formula; space group; method; remark; net magnetization [μ_B/atom]
hexagonal Th2N2Se; P6_3/mmc; HSE06 hybrid DFT; -; 0.00
tetragonal intermetallic HfHg; P4/mmm; r2SCAN meta-GGA; -; 0.29
full-Heusler ScNi2Sn; -; r2SCAN meta-GGA; -; 0.00
CuGaSi2As4; I-42m; HSE06 hybrid DFT; -; 0.00
monoclinic KBOF2; P2_1/c; r2SCAN+rVV10; -; 0.00
orthorhombic Na2PtTe (sodium platinum telluride); Cmcm; r2SCAN+rVV10; -; 0.00
BaHgSe2; Pnma; r2SCAN+rVV10; -; 0.00
monoclinic ThHfO4 (thorium hafnium oxide); C2/c; r2SCAN meta-GGA; -; 0.00
orthorhombic HgCdAsBr; Pmma; r2SCAN+D4; -; 0.00
OsBe2Si2; R-3m; r2SCAN meta-GGA; -; 0.00
rhombohedral RbZnH3 (rubidium zinc hydride); R3m; r2SCAN meta-GGA; -; 0.00
tetragonal Na2Ta2O5F2; I4_1md; r2SCAN meta-GGA; -; 0.00
trigonal BaZnAsH; P-3m1; HSE06+D3; -; 0.00
cubic TlBa2TeO6; Fm-3m; DFT (PBEsol); -; 0.00
trigonal In2Al2BiAs3 (indium aluminum bismuth arsenide); P3m1; optB86b-vdW; -; 0.00
tetragonal intermetallic TcRuAl2; P4/mmm; DFT (PBEsol); -; 0.00
LiGa2Ge2; P3m1; r2SCAN+rVV10; -; 0.00
FeScGa2O6; R3; r2SCAN+U; the magnetic order is undecided; 0.00
orthorhombic PbLaCuS3 (lead lanthanum copper sulfide); Cmcm; r2SCAN+rVV10; -; 0.00
cubic intermetallic SrIn6Al; Fm-3m; DFT (PBEsol); -; 0.00
orthorhombic ZrTeI; Pmmn; r2SCAN+rVV10; -; 0.00
beta-Li3PO4; Pmn21; r2SCAN meta-GGA; -; 0.00
tetragonal NaLiMg2As2 (sodium lithium magnesium arsenide); P-4m2; r2SCAN+rVV10; -; 0.00
trigonal ThAu2As2 (thorium gold arsenide); P-3m1; HSE06 hybrid DFT; -; 0.00
cubic Sr3PbO4 (strontium lead oxide); Pm-3m; r2SCAN meta-GGA; -; 0.00
trigonal Fe5Co4Si3 (iron cobalt silicide); P3m1; r2SCAN meta-GGA; -; 1.33
cubic intermetallic Li2NiAl; F-43m; r2SCAN meta-GGA; -; 0.00
cubic intermetallic CaCd3; Pm-3m; r2SCAN meta-GGA; -; 0.00
tetragonal Ba2YCu3O6; -; r2SCAN+rVV10; -; 0.00
tetragonal CsVWO6 (cesium vanadium tungsten oxide); P4_1; r2SCAN meta-GGA; -; 0.00
O3-NaCrO2; R-3m; r2SCAN+U; -; 0.00
tetragonal aluminium thiophosphate; I-4; optB86b-vdW; -; 0.00